Calculated properties

We ran PET-OMat-S (machine-learned potential) on hexagonal Co3Mn2Si (No. 194) and found that its Hill-averaged shear modulus G_H is 55.19 GPa, its Hill Young's modulus E_H is 144.7 GPa, its C11 is 212.0 GPa, its C12 is 121.0 GPa, its C13 is 73.19 GPa and its C33 is 199.1 GPa.